Q: What does DFT (LDA) give for a (001)-oriented surface of ILi in Fm-3m, cubic (14.8 Å thick)?
A: The CBM depth below vacuum is 2.04 eV.
In experiments on ILi (Fm-3m), the electron affinity is 1.4 eV.

Task: estimate the PBE+D3(BJ) result for a neutral Mo vacancy in WMoS2Te2 in P3m1 (24-atom cell, from the pure elements).
Answer: ΔE_f 4.07 eV